YMgGaGe2 (P3m1)
functional: r2SCAN meta-GGA
ε″ (interband, 3 eV): 22
ε″ (interband, 5 eV): 9.6

BaYBr4 (C2/c)
functional: r2SCAN+rVV10
ε″ (interband, 0.5 eV): 5.8
ε″ (interband, 0.75 eV): 2.3
ε″ (interband, 1 eV): 1.2
ε″ (interband, 1.25 eV): 0.86
ε″ (interband, 1.5 eV): 0.66
ε″ (interband, 2 eV): 0.48